C24H32N2O4 (P-1); r2SCAN + spin-orbit coupling; magnitude of the valence-band spin splitting 0.00 meV; k-linear spin-splitting coefficient of the valence band 0.00 eV Å; spin splitting Δ_CB 0.00 meV; conduction-band spin-splitting constant α 0.00 eV Å
Cu₃NbSe₃S (No. 160); r2SCAN + spin-orbit coupling; magnitude of the valence-band spin splitting 0.00 meV; k-linear spin-splitting coefficient of the valence band 0.09 eV Å; spin splitting Δ_CB 0.00 meV; conduction-band spin-splitting constant α 0.07 eV Å
Rb2NaIrBr6 (P-3m1); r2SCAN + spin-orbit coupling; magnitude of the valence-band spin splitting 0.00 meV; k-linear spin-splitting coefficient of the valence band 0.00 eV Å; spin splitting Δ_CB 0.00 meV; conduction-band spin-splitting constant α 0.00 eV Å
K₆Te₂Se (No. 71); r2SCAN + spin-orbit coupling; magnitude of the valence-band spin splitting 0.00 meV; k-linear spin-splitting coefficient of the valence band 0.00 eV Å; spin splitting Δ_CB 0.00 meV; conduction-band spin-splitting constant α 0.00 eV Å